Computed values

Within GGA-PBEsol, GdAgTe$_{2}$ (space group P-42$_{1}$m) is found to have a largest normal-mode wavenumber at the simulation cell's Brillouin-zone center of 155.1 cm-1 and a maximum site-projected spin moment of 6.890 μ_B.
A15 Mo$_{3}$Sn was studied in GGA-PBEsol, where its largest normal-mode wavenumber at the simulation cell's Brillouin-zone center equals 244.1 cm-1, its Poisson's ratio (Voigt–Reuss–Hill average) equals 0.296, its longitudinal wave velocity of the polycrystalline aggregate equals 6.071 km/s, its S-wave velocity of the polycrystalline material equals 3.268 km/s and its elastic Debye temperature θ$_{D}$ equals 428.8 K.
Within PET-MAD-S 1.6+D3(BJ) (machine-learned potential), Rb2Na2TiTe4 (space group C222) is found to have a largest normal-mode wavenumber at the simulation cell's Brillouin-zone center of 286.9 cm-1.
ordered Cs$_{1.5}$Rb$_{0.5}$PdH$_{4}$ (space group P-4) was studied in r²SCAN, where its largest normal-mode wavenumber at the simulation cell's Brillouin-zone center equals 1868 cm-1 and its E$_{mix}$ (ref. Cs$_{2}$PdH$_{4}$ and Rb$_{2}$PdH$_{4}$, both P42/mnm) equals 2.592 meV per atom.
Within PET-OMat-S (machine-learned potential), ordered Ga$_{0.75}$Al$_{0.25}$Sb (space group Amm2) is found to have a largest normal-mode wavenumber at the simulation cell's Brillouin-zone center of 311.4 cm-1.
Within HSE06, Cs3Rb3Cl2Br4 (space group C2) is found to have a largest normal-mode wavenumber at the simulation cell's Brillouin-zone center of 110.5 cm-1 and an E$_{mix}$ (ref. Cs$_{3}$ClBr$_{2}$ and Rb$_{3}$ClBr$_{2}$, both Immm) of 4.624 meV per atom.
Within LDA, ordered Cd$_{0.25}$Zn$_{0.75}$Te (space group Pmm2) is found to have a largest normal-mode wavenumber at the simulation cell's Brillouin-zone center of 194.4 cm-1.
Within HSE06, ordered Ga$_{1.5}$Al$_{0.5}$O$_{3}$ (space group R-3) is found to have a largest normal-mode wavenumber at the simulation cell's Brillouin-zone center of 772.4 cm-1.
Sr2Ca4TeS5 (space group C2) was studied in GGA-PBEsol, where its largest normal-mode wavenumber at the simulation cell's Brillouin-zone center equals 252.3 cm-1 and its directional harmonic mean hole mass ⟨1/m$_{h}$*⟩⁻¹ equals 0.498 m₀.
Within GGA-PBEsol, Ag$_{2}$GaBSe$_{3}$S (space group P1) is found to have a largest normal-mode wavenumber at the simulation cell's Brillouin-zone center of 602.5 cm-1 and an E$_{mix}$ (ref. Ag$_{2}$GaBS$_{4}$ and Ag$_{2}$GaBSe$_{4}$, both I-4) of -0.095 meV per atom.
SbScO$_{3}$ (space group R3m) was studied in GGA-PBEsol, where its largest normal-mode wavenumber at the simulation cell's Brillouin-zone center equals 718.5 cm-1.
Within r²SCAN, SiO$_{2}$ (space group C2) is found to have a largest normal-mode wavenumber at the simulation cell's Brillouin-zone center of 1220 cm-1.
ordered MgSe$_{0.2}$S$_{0.4}$Te$_{0.4}$ (space group Imm2) was studied in GGA-PBEsol, where its largest normal-mode wavenumber at the simulation cell's Brillouin-zone center equals 356.8 cm-1 and its E$_{mix}$ (ref. Mg$_{5}$Se$_{3}$Te$_{2}$ and Mg$_{5}$S$_{3}$Te$_{2}$, both Imm2) equals 1.199 meV per atom.
Within r²SCAN, ordered Sn$_{0.5}$Ge$_{0.5}$O (space group P2$_{1}$) is found to have a largest normal-mode wavenumber at the simulation cell's Brillouin-zone center of 510.1 cm-1 and an E$_{mix}$ (ref. SnO and GeO, both P213) of -8.055 meV per atom.
ScSbGa$_{2}$O$_{6}$ (space group Pcc2) was studied in GGA-PBEsol, where its largest normal-mode wavenumber at the simulation cell's Brillouin-zone center equals 720.2 cm-1.
Within SevenNet-0 (machine-learned potential), Cs5AuSOSe (space group P4mm) is found to have a largest normal-mode wavenumber at the simulation cell's Brillouin-zone center of 524.5 cm-1.
SnPtS$_{3}$Te (space group Pm) was studied in rVV10, where its largest normal-mode wavenumber at the simulation cell's Brillouin-zone center equals 299.1 cm-1.
Within HSE06, ZnCdOS (space group Cc) is found to have a largest normal-mode wavenumber at the simulation cell's Brillouin-zone center of 478.2 cm-1 and an E$_{mix}$ (ref. Cd$_{2}$OS and Zn$_{2}$OS, both I-42d) of -1.080 meV per atom.
Within MACE-MPA-0 (machine-learned potential), ZrGaAl$_{2}$ (space group Fmmm) is found to have a largest normal-mode wavenumber at the simulation cell's Brillouin-zone center of 292.4 cm-1.
GaB$_{3}$Sb$_{4}$ (space group Pmm2) was studied in r²SCAN, where its largest normal-mode wavenumber at the simulation cell's Brillouin-zone center equals 589.6 cm-1.
ordered Cd$_{0.4}$Hg$_{0.4}$Zn$_{0.2}$S$_{0.2}$Te$_{0.8}$ (space group Cm) was studied in GGA-PBEsol, where its largest normal-mode wavenumber at the simulation cell's Brillouin-zone center equals 288.0 cm-1 and its E$_{mix}$ (ref. Cd$_{4}$ZnSTe$_{4}$ and Hg$_{4}$ZnSTe$_{4}$, both Cm) equals 5.921 meV per atom.
Within r2SCAN+D3(BJ), Zr$_{3}$SeS (space group Cmcm) is found to have a largest normal-mode wavenumber at the simulation cell's Brillouin-zone center of 293.8 cm-1 and an E$_{mix}$ (ref. Zr$_{3}$Se$_{2}$ and Zr$_{3}$S$_{2}$, both I4/mmm) of 16.41 meV per atom.
Hf$_{4}$Nb$_{4}$NiPd$_{3}$ (space group I4mm) was studied in SevenNet-0 (machine-learned potential), where its largest normal-mode wavenumber at the simulation cell's Brillouin-zone center equals 168.5 cm-1 and its E$_{mix}$ (ref. HfNbPd and HfNbNi, both P4/nmm) equals 13.51 meV per atom.
GaS2 (space group P1) was studied in r²SCAN, where its largest normal-mode wavenumber at the simulation cell's Brillouin-zone center equals 488.5 cm-1.